DFT results

Zn(C2H5)F(ads) → ZnF(ads) + C2H5(ads) on W(110) by rev-vdW-DF2 (remark: this method missed its lab check; no saddle, as the path falls straight to the products; further bonds break past the saddle; the top lies below the separated reactants or products) -> apparent activation energy along the proposed path, relative to the reactant in the gas phase -2.13 eV
single W atom on a pristine graphene monolayer without a substrate by RPBE on r2SCAN+rVV10 geometries (remark: the same calculation in r2SCAN+rVV10 missed its lab check) -> depth of the deepest binding site below the free-atom energy (positive if bound) 0.05 eV, energy at the penetration transition state, referenced to the free atom 5.16 eV
a-In–Ga–Zn–O with cation ratio In:Ga:Zn = 3:1:2, O atom (bonded to 1 In, 1 Ga and 1 Zn at 1.87 to 2.09 Å), pristine, quenched model 1 by DFT-r2SCAN (remark: such values missed their lab check; a learned potential made the glass) -> ¹⁷O quadrupole coupling C_Q (eQV_zz/h) 6.24 MHz, EFG asymmetry parameter η 0.54
the reaction Al(CH3)* + H* → Al* + CH4* on Al-terminated θ-CuAl2(001) by optB88-vdW//rev-vdW-DF2 (remark: this method puts whole depositions too far uphill) -> ΔE of reaction with adsorbates at infinite separation -0.36 eV
a-InGaZnO4 (low density, 5.53 g/cc), Ga atom (neighbours O at 1.80, 1.80, 1.88 and 1.91 Å; nearest metal Zn at 2.97 Å; 2.62 Å from the defect) at an O vacancy (charge +2; the missing O was bonded to 2 In and 1 Ga; nearest metals In at 2.1 Å, In at 2.5 Å, Ga at 2.6 Å, Ga at 3.2 Å and Zn at 3.6 Å) by DFT-r2SCAN (remark: such values missed their lab check; a learned potential made the glass; includes a lasting rearrangement of the glass) -> C_Q (e²qQ/h) of ⁷¹Ga -27.8 MHz, EFG asymmetry parameter η 0.76
cleavage of the BF2–Br bond in gas-phase BF2Br by B2GP-PLYP-D3(BJ)//ωB97X-D3(BJ) (remark: not checked against measurements) -> bond dissociation energy D_0 4.32 eV
trigonal Cu2Al3 (space group P-3m1, #164), Al monovacancy, Wyckoff multiplicity 2, site symmetry 3m. by PBEsol + dilute-defect thermodynamics (remark: the same calculation in r2SCAN missed its lab check on diffusion in compounds) -> Arrhenius formation energy at 300 °C at exact stoichiometry 0.74 eV, apparent activation energy of defect formation at 300 °C for a 0.2 at.% Al excess 0.76 eV, apparent activation energy of defect formation at 300 °C for a 0.2 at.% Cu excess 0.72 eV
Dy-doped monoclinic Hf0.5Zr0.5O2 (P21/c) with Dy on 12.5% of cation sites and charge-compensating vacancies on 3.12% of O sites, 0 GPa, Hf14Zr14Dy4O62 quasirandom supercell, single configuration by DFT-r2SCAN -> ⟨ε^S⟩, static relative permittivity 18.7, minimum principal static dielectric constant (clamped, constant strain) 16.1, second-largest principal static permittivity at constant strain 19.1, greatest principal value of the static relative permittivity tensor at zero strain change 20.8
isolated neutral Hf–Au atom pair, lowest electronic state found, relative to the separated-atom limit by scalar-relativistic ωB97M-V (remark: not checked against measurements) -> interaction energy at a separation of 1 Å 298.3 eV
amorphous InGaO_x (In/Ga = 1/1), In atom (bonded to 5 O at 2.09 to 2.17 Å), pristine, quenched model 4 by LAK on r2SCAN geometries (remark: such values missed their lab check, which had only other elements; a learned potential made the glass) -> ¹¹⁵In nuclear quadrupole coupling constant (C_Q) 250 MHz
Si(100)-(2×1), with one H on each dimer atom, Zr atom (in C6H18N3Zr; bonded to 3 N, and to Si of the surface) of the adsorbed product of the step Si-H* + Zr(NMe2)4 → Si-Zr(NMe2)3* + HNMe2, coverage 0.85 per nm² by r2SCAN on r2SCAN+rVV10 geometries (remark: the product may have lower forms) -> initial-state Bader charge of Zr (no core hole) 2.17 e, Bader charge on Zr in the core-hole state, including the charge of the hole 1.95 e, screening electrons gained by the adsorbate with the core hole (Bader count, which overstates charge transfer) 0.45
interstitial O at the coincidence interface of NiAl(110) with O-terminated α-quartz SiO2(0001), one solute atom per 1.74 nm², with SiO2 strained 2.9% and 0.8% to fit a 15:8 surface-cell match at 30° rotation by DFT-PBEsol (remark: the same calculation in r2SCAN missed its lab check; an idealized interface, with no sites tried inside the SiO2; the partner has distorted; the fracture surfaces are metastable; the conductor would break within itself first; the bare oxygen-rich face may have a lower form) -> Rice-Wang change in cleavage work per impurity atom (negative when embrittling), impurity left on the NiAl side of the cleaved interface -0.96 eV
an O vacancy with added N near the interface of amorphous SiO2 on amorphous InGaZnO4 (model 2), 1.3 Å into the amorphous InGaZnO4 from interface 2 by HISS (remark: one site in one model; a lower structure may be missing; the passivant doesn't stay bonded at the defect; includes a wider rearrangement of the stack; an unsure charge correction; not checked against measurements) -> detachment energy of nitrogen as a free atom when the Fermi level lies at the valence band edge of amorphous InGaZnO4 5.86 eV
monoclinic NbRh (space group P2/m, #10), r2SCAN cell and atomic positions, with c > a > b by LAK + Boltzmann transport with a constant mean free path (remark: the same calculation in r2SCAN missed its lab check; the lattice has imaginary phonons at 295 K in one or more functionals) -> n_H(295 K) from the magnitude of the mean Hall coefficient 9.79 ×10²² cm⁻³, Hall mobility μ_H at 295 K per nanometer of mean free path 0.812 cm²/Vs
layer of P adatoms on the (110) surface of CoAl with mixed Al-Co termination, lateral cell area: 0.91 nm² by rev-vdW-DF2 (remark: not checked against measurements) -> average formation energy per adsorbate at a coverage of 1.1 nm⁻², relative to gas-phase PH3 and H2 -1.59 eV, average formation energy per adsorbate at a coverage of 4.4 nm⁻², relative to gas-phase PH3 and H2 -1.58 eV, average formation energy per adsorbate at a coverage of 5.5 nm⁻², relative to gas-phase PH3 and H2 -1.44 eV, average formation energy per adsorbate at a coverage of 6.6 nm⁻², relative to gas-phase PH3 and H2 -1.36 eV, average formation energy per adsorbate at a coverage of 8.8 nm⁻², relative to gas-phase PH3 and H2 -1.23 eV, average formation energy per adsorbate at a coverage of 11.0 nm⁻², relative to gas-phase PH3 and H2 -1.10 eV
Si2Cl6 on clean C54-TiSi2(001), molecularly adsorbed at 0.64 per nm² by r2SCAN+rVV10 (remark: not checked against measurements; partly dissociated, with a bond stretched by over 18%; the thin slab distorts; the surface is metastable, as it has a lower form; at best metastable, as a reacted form is lower in r2SCAN+rVV10; a bond of the surface opens) -> E_ad (negative values indicate attraction to the surface) -2.60 eV